GAM run on Y3Cu4Si2 in C2/m finished: density of states within about 0.4 eV of the Fermi level = 0.562 states/eV per atom
WC run on HfSTe, free-standing 2D crystal finished: density of states within about 0.4 eV of the Fermi level = 0.177 states/eV per atom
HSE06 run on ZrCu2Ga in Fm-3m, Al substituting for Ga, 1 in 8 finished: density of states within about 0.4 eV of the Fermi level = 0.247 states/eV per atom
r²SCAN run on In3Mg5Sr2 in P-4m2, No. 115, neutral In-on-Mg antisite (In_Mg) (site 4 of 4), 30-atom host supercell finished: density of states within about 0.4 eV of the Fermi level = 0.455 states/eV per atom
AM05 run on Ir5Mn in P2/m, No. 10 finished: density of states within about 0.4 eV of the Fermi level = 0.984 states/eV per atom, spin polarisation near the Fermi level = 12.92 %, largest spin moment on one atom = 2.188 μB
HSE06 run on As3Sc4Se in Pm-3m, No. 221 finished: density of states within about 0.4 eV of the Fermi level = 0.195 states/eV per atom, shear modulus (Hill average) = 63.67 GPa, Young's modulus (Hill average) = 155.8 GPa, elastic constant C11 = 209.9 GPa, elastic constant C12 = 35.88 GPa, elastic constant C44 = 51.56 GPa
r²SCAN run on ordered PtSe1.8Te0.2 in P3m1, No. 156, neutral Se monovacancy (V_Se) (site 2 of 9), 60-atom host supercell finished: density of states within about 0.4 eV of the Fermi level = 0.253 states/eV per atom
HSE06 run on CuSbTe in P213, No. 198, Br incorporated on the Te sublattice (Br_Te), 1/8 substitution finished: density of states within about 0.4 eV of the Fermi level = 0.449 states/eV per atom